DFT results

a-InGaZnO₄ cooled at a rate of 3 × 10¹² K/s, Ga atom (bonded to 6 O; 3.91 Å from the defect) at an O vacancy (charge +2; the missing O was bonded to 1 In, 1 Ga and 1 Zn; nearest metals Ga at 2.2 Å, In at 2.3 Å, Zn at 2.3 Å, Zn at 2.7 Å and Zn at 3.2 Å); LAK on r2SCAN geometries (remark: such values missed their lab check; a learned potential made the glass); ⁷¹Ga quadrupolar coupling constant C_Q 8.9 MHz